r²SCAN+U predicts that monoclinic beta-molybdic oxide has a bulk modulus B of 40 GPa.
the study of a defect (r²SCAN, against HSE06's band edges) predicts that a missing O atom in barium tetragermanate-type BaSi4O9 in P321 has a formation energy of V_O at midgap in the O-poor limit of 1.02 eV.